Computed values

1. baddeleyite (zirconia), Sc–Ga complex (ScZr–GaZr), charge -1, spin 1/2, about C1 symmetry, nucleus: Zr with 7 O at 2.05 to 2.28 Å, 2.28 Å from the atom with the most spin: PBEsol on HSE06 geometries (remark: this charge is never the stable one) e²qQ/h (⁹¹Zr) -35.3 MHz, N↑ − N↓ in the atom's Voronoi cell -0.012 electrons
2. ordered Hf$_{0.5}$Zr$_{0.5}$O$_2$ [Pc, monoclinic], Y–Al complex (YHf–AlZr), polar orthorhombic phase, Hf and Zr in alternate (001) planes, charge -1, spin 1/2, about C1 symmetry, nucleus: Zr with 7 O at 2.03 to 2.31 Å, 4.67 Å from the atom with the most spin: HSE06 hybrid DFT (remark: this charge is never the stable one) e²qQ/h (⁹¹Zr) 24.3 MHz, asymmetry parameter η 0.84, N↑ − N↓ in the atom's Voronoi cell 0.001 electrons